{"compound": "SrCaRh2Ge2", "space_group": "#99", "method": "LDA", "remark": "doubtful: it includes the strain energy of another functional's geometry", "energy of formation [eV per atom]": -0.8}
{"compound": "GaMoO4F", "space_group": "P4/nmm", "method": "SevenNet-l3i5+D3(BJ) (machine-learned potential)", "elastic constant C44 [GPa]": 32.90, "Poisson's ratio (Hill average)": 0.306, "longitudinal speed of sound in a polycrystal [km/s]": 5.832, "transverse speed of sound in a polycrystal [km/s]": 3.083, "elastic Debye temperature [K]": 432.2}
{"compound": "HfZrSbAs", "space_group": "#187", "system": "neutral As-site vacancy, 32 atoms/cell", "method": "r²SCAN", "density of states within about 0.4 eV of the Fermi level [states/eV per atom]": 0.470}
{"compound": "Pd3AuSn6 (11-20) surface", "space_group": "#166", "system": "4.4 Å thick film", "method": "r²SCAN", "work function [eV]": 4.4}
{"compound": "HfZr3Se6Te2", "space_group": "#156", "system": "Bi on the Se site (site 2 of 6), 1 of 18 replaced", "method": "SCAN+rVV10", "density of states within about 0.4 eV of the Fermi level [states/eV per atom]": 0.248}
{"compound": "MgCdZn6O8", "space_group": "P3m1", "system": "neutral O vacancy (site 4 of 4), 32-atom cell, from the pure elements", "method": "PBEsol", "defect formation energy [eV]": 3.3}
{"compound": "ZnInGaSnN4", "space_group": "Pm", "method": "PBEsol", "bulk modulus [GPa]": 147}
{"compound": "chalcopyrite ZnGeSb2", "method": "vdW-DF3-opt2", "volume [Å³ per atom]": 29}